Computed values

wolframite-type scandium orthotantalate (010) / HSE06, as a correction to r²SCAN / ionisation energy by HSE06 at the most stable face 8.18 eV / electron affinity by HSE06 2.35 eV
Br2 Gd3 K1 O4 in P4/mmm, no. 123 / r²SCAN+rVV10 / density 6.10 g/cm³ / energy above competing phases 87 meV/atom / cohesive energy 5.97 eV/atom
Hf3 O24 Pd1 V8 in P-1, no. 2 / HSE06 / volume 13.5 Å³/atom
ScTi2GeN2 in P63/mmc / r2SCAN / volume 12.3 Å³/atom
Cs1 Cu1 Se2 in Cmcm, no. 63 / r²SCAN+rVV10 / calculated least direct gap 1.14 eV
C2 Sn2 Zr3 (0001) in R-3m, no. 166 / r2SCAN / adsorption energy of whole H2O in r2SCAN -0.20 eV
Sn7Ge15IrO44(PO4) in P1 / r²SCANh / calculated band gap 1.81 eV
BaYSnP3 in Cmcm / r2SCAN / electronic permittivity by r2SCAN 9.37
Li2 N2 Ti1 in I4<sub>1</sub>/acd, no. 142 / r2SCAN / bulk modulus 77 GPa
B1 Ga1 Mg1 O4 in Imma, no. 74 / HSE06 / calculated band gap 5.19 eV
Ti3B4C2 in R-3m, (0001) surface / r2SCAN / work function 6.31 eV
Ca1 O4 Ru1 in Pbcn, no. 60 / r2SCAN / largest atomic moment 0.84 μB / magnetisation 0.00 T / lead of parallel spins over the best other order -18 meV per magnetic atom
LiCd2Zn2AlS6 in P1, gap: HSE06, wavelength: 589, thickness: 500 / r²SCAN with independent particles and HSE06's gap, at long wavelengths / long-wave refractive index by independent particles 2.20 / long-wave birefringence by independent particles 0.025
Na(HNO3)3(NO3) in R3 / r²SCAN+rVV10 / volume 11.7 Å³/atom
Ag1 Ba1 F1 S1 in P4/nmm, no. 129 / r2SCAN / electronic permittivity by r2SCAN 4.73
C6 Na2 Ta5 in R-3m, no. 166 / r2SCAN / density 9.92 g/cm³ / cohesive energy 7.09 eV/atom / states at Fermi level 0.293 per eV per atom